crystal & system & theory & remark & defect density threshold for 10% suppression of κ$_{ph}$ at T = 300 K [cm^-3] & defect density threshold for 50% suppression of κ$_{ph}$ at T = 300 K [cm^-3] \\
\hline
3C-SiC & carbon-site strontium, q = +4, no scattering by free electrons or holes & HSE06 (partly with r²SCAN force constants) + T-matrix and Boltzmann transport & the same calculation in r2SCAN missed its lab check on dopants that give free carriers; the defect's scattering is probably a little low; from a small supercell, whose images affect the defect strongly; rough, as an atom is too loosely held to be harmonic & 2.2e+18 & 3.5e+19 \\